Calculated properties

an M-phase (P21/c) ZrO2 (001) film with 6 layers of metal ions and vacuum on both sides (2×1 surface cell, unpassivated, 2 N substituting O plus 1 O vacancy per 54 Å² cell, dopants in the outermost cation layer) was studied in LDA on r²SCAN+rVV10 geometries (remark: the same calculation in r2SCAN+rVV10 missed its lab check; the doped film is only metastable with the dopants in the middle), where its dopant E_seg vs. mid-film position (favorable if negative) equals -0.657 eV per N. a free-standing HfO2 slab (parent phase: polar orthorhombic Pca21, orientation: (001), cation layers: 6) (polar axis c, 1×2 cell, with 2 × (OH⁻ added on the positive face and H⁺ added on the negative face), doped with 1 N for O and 1 F for O per 52 Å² cell, dopants in the outermost cation layer at the polarization's positive face) was studied in PBEsol on r²SCAN+rVV10 geometries (remark: the same calculation in r2SCAN+rVV10 missed its lab check; includes a lasting rearrangement of the host), where its dopant E_seg vs. mid-film position (favorable if negative) equals -1.481 eV per N. Within LDA on r²SCAN+rVV10 geometries, a free-standing (001) film of 6 cation layers cut from polar orthorhombic (Pca21) Hf0.5Zr0.5O2 (polar axis c, Hf and Zr in alternate planes, 1×2 cell, with 2 × (OH⁻ added on the positive face and H⁺ added on the negative face), doped with 1 N for O and 1 F for O per 53 Å² cell, dopants in the outermost cation layer at the polarization's positive face) (remark: the same calculation in r2SCAN+rVV10 missed its lab check; includes a lasting rearrangement of the host) is found to have a dopant E_seg vs. mid-film position (favorable if negative) of -1.479 eV per N.